Computed values

rock-salt MgO with 2 Cd for Mg in 16 formula units, one quasi-random cell, stress-free, space group Fmmm; DD-PBE0 on r2SCAN+rVV10 geometries (remark: not checked against measurements); theoretical electronic band gap 6.26 eV
cyclo-[CH2CH2CH2CHCH] on Al-terminated Ni2Al3(10-11); detailed balance with unit sticking on rev-vdW-DF2 (remark: this method missed its lab check on binding energies); log10 of the rate constant for desorption in s⁻¹ at 200 °C 0.6; log10 of the rate constant for desorption in s⁻¹ at 300 °C 3.6; log10 of the rate constant for desorption in s⁻¹ at 400 °C 5.6
BSG oxide with a 4:15 B-to-Si atomic ratio (simulation cell Si30B8O72), one NH3 molecule, at one cell's bottleneck, in a ring of 7 Si, 1 B and 8 O atoms, centred 1.77 Å from the nearest atom of the undisturbed glass, closest contact H to O 2.14 Å; r2SCAN+rVV10 (remark: the glass is a bond-switching model; a lower path may be missing); length of the jump through the saddle point 4.2 Å; net displacement of the most displaced host atom in the barrier-crossing event 0.4 Å; Em of that single hop from its higher-energy site (coarser settings) 0.82 eV; Em of that single hop from its lower-energy site (coarser settings) 1.65 eV
RuAl (ruthenium aluminide) in Pm-3m, point defect Zr_Al; r2SCAN; net Bader charge of zirconium 1.59 e; Zr site moment, m(Zr) 0 Bohr magnetons; relaxation volume 8.7 Å³; shortest zirconium-ruthenium distance 2.66 Å; shortest zirconium-aluminum distance 3.00 Å
MgZnO2, Pmc2₁ phase, with 12.5% of Mg replaced by Si (2.6 × 10^21 cm^-3), long-range-ordered alloy, regularly spaced neutral dopants, constrained to the pristine r2SCAN cell, no SO coupling; TASK on r2SCAN geometries (remark: the same calculation in HSE06 missed its lab check; the Fermi level is uncertain); Fermi level position above the VBM 5.389 eV; blue shift of the absorption edge 1.652 eV
gaseous Mo(iPrCp)2, name: bis(isopropylcyclopentadienyl)molybdenum; G0W0@ωB97X-D3(BJ)//ωB97X-D3(BJ) (remark: not checked against measurements); ionization energy of occupied level 19, counted from the highest, degenerate levels grouped 14.5 eV; ionization energy of occupied level 20, counted from the highest, degenerate levels grouped 15.2 eV; ionization energy of occupied level 21, counted from the highest, degenerate levels grouped 15.5 eV; ionization energy of occupied level 22, counted from the highest, degenerate levels grouped 16.5 eV; ionization energy of occupied level 23, counted from the highest, degenerate levels grouped 17.3 eV; ionization energy of occupied level 24, counted from the highest, degenerate levels grouped 17.8 eV
α-In2Se3-prototype In2S3 bilayer (top layer fourfold side up, bottom layer fourfold side down) sliding from AbBcA BaCcB to AbBcA CbAaC, under a normal load of 8 GPa, stacking sequence read from the bottom, uppercase = anion; r2SCAN+rVV10 (remark: not checked against measurements); lone α-In2Se3-type In2S3 layer potential step magnitude on this lattice 1.64 V
pristine AlN(10-10), B atom (in BF2; bonded to 2 F, and to N of the surface) of reacted BF3 (split into BF2 (on Al and N) and F (on Al)), at a coverage of 1.08/nm²; r2SCAN ΔSCF on r2SCAN+rVV10 geometries (remark: not checked against measurements; other products may be lower; less sure, as electrons probably drifted into a level that the hole pulls down); B 1s BE shift from B with 3 bonded F neighbors in BF3 vapor -3.75 eV; final-state effect on the B 1s core-electron binding energy shift from B bonded to 3 F in gaseous BF3 -2.94 eV
Ag (silver) in Fm-3m, freestanding 0.71-nm-thick (111)-oriented thin film, slab of 3 atomic layers, ordered Cl adlayer (6.9 atoms/nm²) on the top surface, 300 K, transport along [1-21]; RPBE on rescaled r2SCAN geometries (remark: not checked against measurements; the adsorbed atoms are so close that they probably repel and overlap); Sharvin conductance per unit width with EF shifted by -0.2 eV 7.44 G₀/nm; Sharvin conductance per unit width with EF shifted by -0.1 eV 7.22 G₀/nm; Sharvin conductance per unit width with EF shifted by +0.1 eV 6.46 G₀/nm; Sharvin conductance per unit width with EF shifted by +0.2 eV 6.53 G₀/nm
amorphous indium-gallium oxide (2:1 In:Ga), O atom (neighbours Ga at 1.84 Å (which has 4 O), In at 2.14 Å (5 O), In at 2.15 Å (6 O)), defect-free, melt-quenched sample 6; LAK ΔSCF on r2SCAN geometries (remark: not checked against measurements; a learned potential made the glass); ΔEB(O 1s) with respect to the pristine-film O average -0.05 eV
reaction Ir(MeCp)(chd)* → Ir(cyclo[CH2CHCHCHCHCH])(MeCp)* + H* on Ir(211) precovered with 7.7 O per nm², 1.82 nm² cell, chd: 1,3-cyclohexadiene; RPBE//rev-vdW-DF2 (remark: the barrier may be far too high, as the path may not begin at the reactant's lowest pose; it binds differently on the clean surface; the clean surface's value is doubtful); transition-state energy relative to that on the clean surface, both referenced to the gas phase 4.39 eV
NH2* + O* → NH* + OH* over the Mo/Si-terminated (110) face of tetragonal MoSi2; RPBE//rev-vdW-DF2; reaction barrier referenced to the separately adsorbed reactants 1.08 eV